Simulation summary

| Compound | Space group | Case | Functional | Mean distance from Sc to its 2 nearest neighbours [Å] | Mean distance from Y to its 2 nearest neighbours [Å] |
|---|---|---|---|---|---|
| YScTi4Co2 | Pm | 1 + 1 superlattice | DFT-r2SCAN | 2.697 | 2.735 |